Within r2SCAN, BCsPuS4 (space group P-1) is found to have a V/N of 24.8 Å^3/atom.
intermetallic YZr8 (space group I4/mmm) was studied in r2SCAN, where its ρλ along the worst axis equals 10.1 ×10⁻¹⁶ Ω m².
Within r2SCAN, HLaO (space group P4/nmm) is found to have a G-modulus of 54.0 GPa, a Young's modulus of 138 GPa, a ν of 0.27, a ρ_calc of 5.56 g/cm3, an inverse volume compressibility of 102 GPa and a universal anisotropy index A^U of 0.02.
Within r2SCAN, the yttrium silicide YSi (space group Cmcm) is found to have an ωp of 3.17 eV, an rms band velocity at the Fermi level of 3.89 ×10⁵ m/s, an electrical resistivity times electron MFP of 20.6 ×10⁻¹⁶ Ω m², a min. plasma freq. of 2.59 eV, a Drude plasma energy (maximum over directions) of 3.45 eV and a product of resistivity and electron mean free path along the most favourable axis of 16.8 ×10⁻¹⁶ Ω m².
the barium tin bismuth arsenide Ba2SnBiAs (space group P2_1/m) was studied in r2SCAN+rVV10, where its ωp equals 0.66 eV, its rms band velocity at the Fermi level equals 2.67 ×10⁵ m/s, its electrical resistivity times electron MFP equals 366 ×10⁻¹⁶ Ω m², its min. plasma freq. equals 0.40 eV, its Drude plasma energy (maximum over directions) equals 0.89 eV and its product of resistivity and electron mean free path along the most favourable axis equals 237 ×10⁻¹⁶ Ω m².
B2C8N8Zn (space group P-3m1) was studied in r2SCAN+rVV10, where its mean atoms-in-molecules (AIM) charge on Zn equals 1.46 e, its mean atoms-in-molecules (AIM) charge on B equals 2.14 e, its mean atoms-in-molecules (AIM) charge on C equals 0.62 e and its mean atoms-in-molecules (AIM) charge on N equals -1.33 e.
MnRuRhGe (space group F-43m) was studied in r2SCAN, where its d(log moment)/d(log volume) equals 0.41 and its inverse volume compressibility equals 220 GPa.
As2BPd8 (space group C2/m) was studied in r2SCAN, where its N_4d(EF) of Pd in states/(eV·Pd atom) equals 0.27, its N_2p(EF) of B in states/(eV·B atom) equals 0.26, its N_4s(EF) of As in states/(eV·As atom) equals 0.078 and its N_4p(EF) of As in states/(eV·As atom) equals 0.38.
Within r2SCAN, the potassium scandium neptunium oxide K2ScNp3O12 (space group R-3m) is found to have a V/N of 17.8 Å^3/atom.
Ra3MnO5 (space group I4/mcm) was studied in r2SCAN+U, where its mean atoms-in-molecules (AIM) charge on Ra equals 1.59 e, its mean atoms-in-molecules (AIM) charge on Mn equals 1.79 e and its mean atoms-in-molecules (AIM) charge on O equals -1.31 e.
the potassium neptunium tin selenide K2NpSnSe4 (space group P2/m) was studied in r2SCAN+rVV10, where its formation energy equals -1.34 eV per atom.
Within r2SCAN, BaPdGa3 (space group I4mm) is found to have a spectral width of the hyperbolic regime of 0.00 eV and an absorptive part ε2 of the interband dielectric function averaged from 800 to 2500 nm of 37.
Within r2SCAN shifted to the HSE06 gap, the strontium calcium gold phosphide SrCaAuP (space group F-43m) is found to have a RI (long-wavelength limit) of 4.53, an electronic contribution to the dielectric constant of 20.6, a RI at 589 nm of 3.01, an absorption threshold for vertical transitions at α = 1 μm⁻¹ of 1.01 eV, a calculated E_onset − Eg of 0.22 eV and an absorption threshold for vertical transitions at α = 10 μm⁻¹ of 1.16 eV.
Within r2SCAN, intermetallic CePt2Zn (space group P6_3/mmc) is found to have an ωp of 3.11 eV, an rms band velocity at the Fermi level of 2.20 ×10⁵ m/s, an electrical resistivity times electron MFP of 15.8 ×10⁻¹⁶ Ω m², a min. plasma freq. of 2.50 eV, a Drude plasma energy (maximum over directions) of 3.37 eV and a product of resistivity and electron mean free path along the most favourable axis of 13.5 ×10⁻¹⁶ Ω m².
Within r2SCAN+U+rVV10, NiMn2O8 (space group P-3) is found to have a compression modulus of 26 GPa.
Within r2SCAN+SOC, the lithium barium tungsten nitride LiBa4W2N7 (space group P2/c) is found to have a valence-band spin-splitting energy of 0.00 meV, a k-linear spin-splitting coefficient of the valence band of 0.00 eV Å, a spin splitting of the conduction band of 0.00 meV and a SOC-induced spin-splitting parameter α (conduction band) of 0.00 eV Å.
the samarium platinum arsenide SmPtAs (space group P6_3/mmc) was studied in r2SCAN, where its electronic density of states N(EF) with SO coupling equals 0.27 per eV per atom.
intermetallic Sr2NiPdAl4 (space group Amm2) was studied in r2SCAN, where its lightness (L*) equals 71, its a* value equals 7, its CIELAB yellow-blue coordinate b* equals 1 and its colour coordinate C* (CIELAB) equals 7.
intermetallic Ti12Zn3Ga (space group P4/mmm) was studied in r2SCAN, where its principal EFG component Vzz at the Ga site equals -0.54 ×10²¹ V/m², its ηQ(Ga) equals 0.00, its magnitude of CQ(Ga) equals 2.25 MHz and its Ga NQR frequency ν_NQR (highest line) equals 1.12 MHz.
Within r2SCAN+rVV10, C22H20Ag2F6N4O6S2 (space group P-1) is found to have a dNN(C–H) of 1.08 Å, a dNN(C–N) of 1.16 Å, a dNN(C–F) of 1.33 Å, a nearest-neighbour C–C distance of 1.38 Å, a dNN(O–S) of 1.44 Å and a dNN(Ag–N) of 2.19 Å.
the lanthanum bismuth scandium oxide LaBiScO2 (space group Cmcm) was studied in r2SCAN, where its D(EF) equals 0.13 per eV per atom.
Li3AgBr4 (space group Pmn21) was studied in r2SCAN+rVV10, where its mean atoms-in-molecules (AIM) charge on Li equals 0.90 e, its mean atoms-in-molecules (AIM) charge on Ag equals 0.48 e and its mean atoms-in-molecules (AIM) charge on Br equals -0.79 e.
Within r2SCAN, intermetallic La2RhIr3 (space group R-3m) is found to have an iridium 5d occupation number per atom of 7.9 and an Ir 5d-band center vs. EF (occupied states) of -2.66 eV.
Within r2SCAN+rVV10, the lanthanum yttrium selenide LaY3Se6 (space group P2_1/m) is found to have a principal EFG component Vzz at the La site of -3.04 ×10²¹ V/m², a ηQ(La) of 0.62, a magnitude of CQ(La) of 15.1 MHz and a La NQR frequency ν_NQR (highest line) of 3.11 MHz.
ZrFe6Ga6 (space group Immm) was studied in r2SCAN, where its magnetisation μ0M equals 0.90 T and its Fermi-level spin polarization equals 42 %.
Ca2GeN (space group Cmcm) was studied in r2SCAN, where its dNN(Ca–N) equals 2.37 Å and its nearest-neighbour Ge–Ge distance equals 2.79 Å.
Within r2SCAN+rVV10, the cesium potassium cadmium bromide Cs2KCd2Br7 (space group I4/mmm) is found to have a cesium 5p occupation number per atom of 6.0, a Cs 5p-band center vs. VBM (occupied states) of -6.78 eV, a potassium 3p occupation number per atom of 6.0, a K 3p-band center vs. VBM (occupied states) of -12.39 eV, a cadmium 4d occupation number per atom of 10 and a Cd 4d-band center vs. VBM (occupied states) of -7.27 eV.
Within r2SCAN+SOC, the iron iridium chloride FeIrCl6 (space group P-31c) is found to have a MAE/V of -0.93 MJ/m³ and a magnetocrystalline anisotropy (MCA) of -1.0 meV per magnetic atom.
Within HSE06, the yttrium silver fluoride YAg7F12 (space group P-1) is found to have a calculated band-gap energy of 1.78 eV.
the cesium gadolinium niobium chloride CsGdNb6Cl18 (space group R3) was studied in r2SCAN+rVV10, where its depth of the other spin channel's band edge below the valence band maximum equals 0.00 eV and its CBM offset between the two spin channels equals 0.00 eV.
Within r2SCAN, Y4Mg3Ru2 (space group P2/m) (remark: metallic, and in good metals electrons carry most of the heat) is found to have a B/G of 2.02, a longitudinal sound velocity of 4.24 km s⁻¹, a shear sound velocity of 2.32 km s⁻¹, a Debye velocity of 2.58 km s⁻¹, a Debye temp. of 263 K and a theoretical minimum κL of 0.58 W m-1 K-1.
the yttrium scandium rhenium telluride Y3Sc3ReTe2 (space group P-62m) was studied in r2SCAN, where its principal EFG component Vzz at the Y site equals -7.56 ×10²¹ V/m², its ηQ(Y) equals 0.33, its principal EFG component Vzz at the Sc site equals -2.34 ×10²¹ V/m², its ηQ(Sc) equals 0.82, its magnitude of CQ(Sc) equals 12.5 MHz and its Sc NQR frequency ν_NQR (highest line) equals 2.48 MHz.